## AlCl₃ adsorbed on Al-terminated RuAl(100) precovered with 5.6 Cl per nm², 1.07 nm² cell
rev-vdW-DF2 results
remark: the search may have missed a lower arrangement of the layer
smallest bond length between Al of the adsorbate and Ru of the surface: 2.54 Å
shortest adsorbate-surface Al-Al bond length: 2.67 Å
smallest bond length between Cl of the adsorbate and Al of the surface: 2.34 Å
maximum Al-Cl bond length within the adsorbate: 2.27 Å